Mg3YSc3(0001) slab (space group No. 176), t_film = 5.2 Å
functional: DFT (LDA)
density of states within about 0.2 eV of the Fermi level: 2.050 states/eV per atom

Nb8Mo (space group No. 139)
functional: hybrid DFT (HSE06)
density of states within about 0.2 eV of the Fermi level: 1.072 states/eV per atom